## Ni$_{9}$VMg$_{2}$ (space group P4/mmm)
r2SCAN results
hyperbolic bandwidth: 0.00 eV
mean interband ε″ (800–2500 nm): 60

## GaIr$_{5}$Ti$_{4}$ (space group P4/mmm)
r2SCAN results
incompressibility: 245 GPa

## MnVTa$_{2}$ (space group P4/mmm)
r2SCAN results
C$_{abs}$/V of a small sphere in water (400–700 nm): 11 μm²/μm³
C$_{abs}$/V of a small sphere in water (700–1350 nm): 4.9 μm²/μm³

## PtVZr$_{2}$N (space group P4/mmm)
r2SCAN results
occupation n_4d per Zr atom: 2.8
occupied Zr 4d band center relative to the Fermi level: -2.74 eV
occupation n_3d per V atom: 3.7
occupied V 3d band center relative to the Fermi level: -1.74 eV
occupation n_5d per Pt atom: 8.9
occupied Pt 5d band center relative to the Fermi level: -3.64 eV

## VSn$_{2}$KF$_{8}$ (space group P$\bar{1}$)
r²SCAN+U+rVV10 results
V magnetic moment: 1.51 Bohr magnetons

## Cd$_{2}$GeTe$_{4}$ (space group I$\bar{4}$)
r²SCAN+rVV10 shifted to the HSE06 gap results
calculated offset of the absorption onset above the band gap: 0.09 eV
direct-transition absorption onset at α = 10 × 10⁴ cm⁻¹: 2.03 eV
optical absorption coefficient for vertical transitions at a wavelength of 589 nm: 16 per μm
ideal solar cell efficiency for a 0.5 μm thick absorber with direct absorption only: 30.0 %

## K4Pa3ZrTe8 (space group R-3m)
r²SCAN+rVV10 results
Pa-6d N(E$_{F}$) per eV per Pa atom: 0.52
Pa-5f N(E$_{F}$) per eV per Pa atom: 1.31
Zr-4d N(E$_{F}$) per eV per Zr atom: 1.64
Te-5s N(E$_{F}$) per eV per Te atom: 0.003
Te-5p N(E$_{F}$) per eV per Te atom: 0.047

## Pt$_{2}$Pd$_{3}$Fe (space group P2$_{1}$/m)
r2SCAN results
formation energy: -0.16 eV per atom

## GaZr$_{3}$N (space group Cmcm)
r2SCAN results
mean interband ε″ (800–2500 nm): 21

## Pd$_{2}$ErSi$_{2}$ (space group I4/mmm)
r2SCAN results
plasma frequency ω$_{p}$: 5.62 eV
Fermi velocity v$_{F}$ (rms): 6.99 ×10⁵ m/s
resistivity–mean free path product (ρλ): 11.1 ×10⁻¹⁶ Ω m²
minimum unscreened plasma frequency: 4.79 eV
ħω_p (max): 6.99 eV
ρλ product along the best axis: 7.59 ×10⁻¹⁶ Ω m²

## C$_{10}$H$_{2}$I$_{2}$O$_{2}$S$_{2}$ (space group P2$_{1}$/c)
r²SCAN+rVV10 results
occupation n_3p per S atom: 3.7
VBM-referenced center of mass of the occupied S 3p partial DOS: -4.02 eV
occupation n_5p per I atom: 4.8
VBM-referenced center of mass of the occupied I 5p partial DOS: -2.13 eV

## Ir$_{2}$RhTi$_{3}$ (space group Cmmm)
r2SCAN results
occupation n_3d per Ti atom: 2.8
occupied Ti 3d band center relative to the Fermi level: -2.77 eV
occupation n_4d per Rh atom: 8.3
occupied Rh 4d band center relative to the Fermi level: -3.37 eV
occupation n_5d per Ir atom: 8.0
occupied Ir 5d band center relative to the Fermi level: -3.70 eV

## Ta12V (space group R-3m)
r2SCAN results
V-site V$_{zz}$: 1.72 ×10²¹ V/m²
asymmetry parameter of the electric field gradient at V: 0.00
absolute value of the nuclear quadrupole coupling constant of vanadium: 2.16 MHz
position of the highest-frequency peak in the vanadium NQR spectrum: 0.462 MHz

## VSr$_{2}$Cl$_{6}$ (space group P2$_{1}$/c)
r²SCAN+U+rVV10 shifted to the HSE06 gap results
direct-transition absorption onset at α = 1 × 10⁴ cm⁻¹: 4.69 eV
calculated offset of the absorption onset above the band gap: 0.28 eV
direct-transition absorption onset at α = 10 × 10⁴ cm⁻¹: 6.99 eV
optical absorption coefficient for vertical transitions at a wavelength of 589 nm: 0.00 per μm
ideal solar cell efficiency for a 0.5 μm thick absorber with direct absorption only: 0.0 %

## KTl2BS3 (space group P21/m)
r²SCAN+rVV10 results
m$_{e}$* (DOS): 0.95 m0
conduction band effective density of states N$_{c}$ at 300 K: 2.3e+19 cm⁻³
E$_{CB2}$ − E$_{CB1}$: 0.40 eV
hole eff. mass: 0.66 m0
m*$_{DOS}$,h: 1.2 m0
valence band effective density of states N$_{v}$ at 300 K: 3.4e+19 cm⁻³

## AlIr$_{4}$Ta$_{3}$ (space group P4/mmm)
r2SCAN results
DOS at the Fermi level (SOC included): 0.58 per eV per atom
cohesive energy including spin-orbit coupling: 7.23 eV per atom